According to PBEsol, TaNb2C3 (space group P6_3/mmc, #194) has an energy of formation of -0.61 eV per atom. At the r2SCAN+rVV10 level, K2PdBi (space group Cmcm, #63) shows an energy of formation of -0.32 eV per atom. According to LDA, alpha-TiNBr (space group Pmmn, #59) has an energy of formation of -1.58 eV per atom. According to HSE06, CuScTe2 (space group R3m, #160) has an energy of formation of -0.99 eV per atom. At the r²SCAN level, NaNO3 (space group R32, #155) shows an energy of formation of -0.98 eV per atom. As measured, NaNO3 (soda niter, R-3c) has a formation enthalpy of -466.7 kJ/mol (298.15 K). According to r²SCAN, CaScCo4Si4 (space group P4/mmm, #123) has an energy of formation of -0.63 eV per atom. According to r²SCAN, Sc2CoIn (space group P4/mmm, #123) has an energy of formation of -0.47 eV per atom. At the r²SCAN level, BaCu2SeS (space group I4mm) shows an energy of formation of -1.06 eV per atom. According to r²SCAN, Nb2Be2Ge (space group P4/mbm, #127) has an energy of formation of -0.26 eV per atom. At the r²SCAN level, antiperovskite Ni3CdC (space group Pm-3m, #221) shows an energy of formation of 0.02 eV per atom. According to PBE0, RbLuF4 (space group Cmcm) has an energy of formation of -3.81 eV per atom. According to r²SCAN, Hf2Nb4Pt (space group I4/mmm, #139) has an energy of formation of -0.35 eV per atom. At the r2SCAN+rVV10 level, Ca3LaBi3 (space group R3c, #161) shows an energy of formation of -1.15 eV per atom. According to r²SCAN, DyHgSn (space group P6_3/mmc, #194) has an energy of formation of -0.59 eV per atom. At the r2SCAN+rVV10 level, Hf2N2Cl (space group P-3m1, #164) shows an energy of formation of -1.83 eV per atom. At the rev-vdW-DF2 level, Nb5Mo4Pd (space group P4/mmm) shows an energy of formation of -0.12 eV per atom. At the r²SCAN level, Cr3Pt (space group Pm-3n, #223) shows an energy of formation of -0.15 eV per atom. At the r²SCAN level, RbAcHf2O6 (space group Pmn2_1, #31) shows an energy of formation of -3.50 eV per atom. According to r2SCAN+rVV10, NbMoO5Cl (space group Cm) has an energy of formation of -2.26 eV per atom. According to r2SCAN+rVV10, TlF (space group Pmmn, #59) has an energy of formation of -1.87 eV per atom. In experiments on TlF (distorted NaCl), the formation enthalpy is -326 kJ/mol. According to r²SCAN, Ba2PtZnGe2 (space group P-6m2, #187) has an energy of formation of -0.73 eV per atom. According to HSE06, InSnSbO6 (space group P312, #149) has an energy of formation of -1.53 eV per atom. At the r²SCAN level, Li2PdSi2 (space group I4_1/amd, #141) shows an energy of formation of -0.39 eV per atom. At the r²SCAN level, CsCeCuS3 (space group Cmcm, #63) shows an energy of formation of -1.63 eV per atom. At the r²SCAN level, CaPd2Ga (space group Fm-3m, #225) shows an energy of formation of -0.61 eV per atom. At the r2SCAN+rVV10 level, TiO(OH)2 (space group Amm2, #38) shows an energy of formation of -2.17 eV per atom. According to r2SCAN+rVV10, K2Na2BeP2 (space group R-3m) has an energy of formation of -0.47 eV per atom. At the r²SCAN level, TmCuNiMnO6 (space group R3, #146) shows an energy of formation of -1.95 eV per atom. At the r²SCAN level, ScNiSn (space group Pnma) shows an energy of formation of -0.65 eV per atom. At the HSE06 level, NaTlO (space group R-3m, #166) shows an energy of formation of -0.85 eV per atom. At the r²SCAN level, TiGaAl2 (space group I4/mmm, #139) shows an energy of formation of -0.44 eV per atom. At the r²SCAN level, Sr6CdH12Br2 (space group P-3, #147) shows an energy of formation of -0.82 eV per atom.